Simulation summary

HfMo$_{3}$N$_{4}$ (C2/m) was studied in PBEsol, where its atomic volume equals 10.2 Å^3/atom.